Calculated properties

## TiO2 in the rutile structure with Zr occupying 6 of the Ti sites in 8 formula units, one SQS supercell relaxed to zero stress, Cm symmetry, parent rutile axes, a ≤ b
PBEsol on r²SCAN+rVV10 geometries results
remark: this method missed its lab check
ion-clamped dielectric constant in the a direction: 5.34
ε∞ (E ∥ b): 5.34
high-frequency relative permittivity parallel to the c axis: 6.12

## gallium zinc oxide (amorphous, 1 Ga per 5 Zn), O vacancy (charge +1; the missing O was bonded to 4 Zn; nearest metals Zn at 1.5 Å, Zn at 2.0 Å, Zn at 2.0 Å, Zn at 2.9 Å and Zn at 3.5 Å)
HSE06 results
remark: not checked against measurements; a learned potential made the glass
relative energy referenced to the average of the two adjacent charge states (if positive, not stable at any Fermi level): 0.23 eV

## CH2CH_ad → C2H2_ad + H_ad on PtSi (011) (Si-terminated, axes b < a < c)
rev-vdW-DF2 results
TS C···H distance (bond cleavage): 1.39 Å
abs(ν_imag) at the TS, rigid slab: 901 cm⁻¹
net atomic Bader charges summed over the adsorbate in the transition state: -1.03 e
zero-point vibrational energy correction to the forward reaction barrier: -0.16 eV

## glassy SiO2, reaction Si-O + H2O → Si-OH + H-O of one molecule with one Si-O bond, single 1.63 Å bond picked for low TS energy, attacked Si 4-fold coordinated by O, leaving O 2-fold coordinated by Si, bond angle at that O 117°
r²SCAN+rVV10 results
remark: a learned potential made the glass; the attacked bond doesn't fully break
calculated zone-centre energy gap of the cell at the reaction's saddle point: 5.99 eV
calculated zone-centre energy gap of the cell at the product geometry: 5.82 eV